First-principles data

Calculations on SiH3(NSi2H6) adsorbed on a full inhibitor layer of butanethiol (bound by BuSH → C4H9S* + ½ H2; 5.6 per nm²), less one molecule per cell, on TiN(100) (clean surface) (1.78 nm² cell) with transition-state theory on rev-vdW-DF2//r2SCAN+rVV10 (remark: not checked against measurements; its electronic state is in doubt; the reference layer relaxed to a lower form; with estimated vibrations) yield a decadic logarithm of the molecular desorption rate constant in s⁻¹ at 150 °C of 12.9.

With transition-state theory on r2SCAN+rVV10, we obtain for tetrakis(dimethylamido)hafnium adsorbed on a full inhibitor layer of diethyl disulfide (bound by Et2S2 → 2 C2H5S*; 2.7 per nm²) on bare W(110) slab (1.48 nm² cell) (remark: not checked against measurements; with estimated vibrations) a decadic logarithm of the molecular desorption rate constant in s⁻¹ at 150 °C of 11.8.

Calculations on (cyclopentadienyl)tris(dimethylamido)hafnium adsorbed on a full inhibitor layer of butyltrihydroxysilane (bound by Si(nBu)(OH)3 → SiC4H11O3* + ½ H2; 5.4 per nm²) on bare Cu(111) slab (1.48 nm² cell) with transition-state theory on optB88-vdW//r2SCAN+rVV10 (remark: not checked against measurements; the reference layer relaxed to a lower form; with estimated vibrations) yield a decadic logarithm of the molecular desorption rate constant in s⁻¹ at 150 °C of 11.5 and a decadic logarithm of the molecular desorption rate constant in s⁻¹ at 250 °C of 12.9.

With transition-state theory on ωB97M-V//r2SCAN+rVV10, we obtain for MoO2Cl2 adsorbed on a full inhibitor layer of (dimethylamino)dimethyl(octyl)silane (bound by SiMe2(nOct)(NMe2) + H* → SiC10H23* + C2H7N; 2.7 per nm²), less one molecule per cell, on amorphous Al₂O₃ with 7.2 OH per 100 Å² of surface (1.11 nm² cell) (remark: not checked against measurements; it binds more strongly between the inhibitors; one patch of a glass that a learned potential made; rates may be too high at low temperature; the slab has a lower form; with estimated vibrations) a decadic logarithm of the molecular desorption rate constant in s⁻¹ at 250 °C of 12.6.

With transition-state theory on HSE06-D3(BJ)//r2SCAN+rVV10, we obtain for tetrakis(ethylmethylamido)hafnium adsorbed on β-Si3N4(0001) with 6.0 Cl and 6.0 NH per nm² (1.50 nm² cell) (remark: not checked against measurements) a decadic logarithm of the molecular desorption rate constant in s⁻¹ at 150 °C of 10.6 and a decadic logarithm of the molecular desorption rate constant in s⁻¹ at 250 °C of 12.2.

With transition-state theory on HSE06-D3(BJ)//r2SCAN+rVV10, we obtain for GeCl4 adsorbed on H-terminated Si₀.₅Ge₀.₅(100)-(2×1) (one H per dimer atom) (1.22 nm² cell) (remark: not checked against measurements; one random arrangement of the alloy) a decadic logarithm of the molecular desorption rate constant in s⁻¹ at 150 °C of 10.9, a decadic logarithm of the molecular desorption rate constant in s⁻¹ at 250 °C of 11.9, a decadic logarithm of the molecular desorption rate constant in s⁻¹ at 350 °C of 12.5 and a decadic logarithm of the molecular desorption rate constant in s⁻¹ at 450 °C of 12.9.

With transition-state theory on ωB97M-V//r2SCAN+rVV10, we obtain for tricarbonyl(trimethylenemethane)ruthenium adsorbed on a full inhibitor layer of (dimethylamino)trimethylsilane (bound by SiMe3(NMe2) + H* → SiC3H9* + C2H7N; 2.5 per nm²) on α-cristobalite SiO2(101) with 4.9 single silanols per nm² (1.63 nm² cell) (remark: not checked against measurements; with estimated vibrations) a decadic logarithm of the molecular desorption rate constant in s⁻¹ at 150 °C of 12.7.

With transition-state theory on r2SCAN+rVV10, we obtain for (tert-butylimido)tris(dimethylamido)tantalum adsorbed on a full inhibitor layer of (dimethylamino)trimethylsilane (bound by SiMe3(NMe2) → SiC5H14N* + ½ H2; 1.9 per nm²) on bare Ru(0001) slab (1.57 nm² cell) (remark: not checked against measurements; with estimated vibrations) a decadic logarithm of the molecular desorption rate constant in s⁻¹ at 150 °C of 11.9.